DFT results

compound & symmetry & system & functional & remark & result \\
\hline
Ti$_{4}$CuBi$_{2}$ & I4/mcm, No. 140 & (101) slab, 8.7 Å thick film & DFT-HSE06 & doubtful: it includes the strain energy of another functional's geometry & E$_{surf}$ 1.39 J/m^2 \\
Sn$_{5}$Ge$_{5}$Si$_{2}$ & P3m1, No. 156 & arsenic on the germanium site (site 1 of 5), 1 of 15 replaced & DFT-r2SCAN & doubtful & ΔE$_{sub}$ 0.20 eV \\
Ag$_{2}$TlAsS$_{4}$ & I222, No. 23 & (100) slab, 10.0 Å thick film & v2-sregTM & doubtful: the cells may differ in a second way, such as a distortion that only some of them made, so their differences needn't come from the stated change & IP 5.29 eV \\
Ta3B2 & P4/mbm & S substituting for B, 1 in 12 & DFT-r2SCAN & - & unit cell dimension a 6.213 Å; length of lattice vector c 3.303 Å; mean separation between the doped site and its nearest neighbour (NN) 2.234 Å; relative variation of the volume per atom 1.514 % \\